Simulation summary

formula; symmetry; system; method; remark; result
TaNb2Au6; No. 166; under 2 GPa pressure; HSE; without LO-TO splitting; top zone-centre optical mode 188 cm-1
Rb2CrBr4; I4/mmm; -; GGA-PBEsol; -; "transverse acoustic velocity v_T in polycrystalline form 1.419 km s⁻¹; Debye temperature from elastic wave velocities 148.4 K"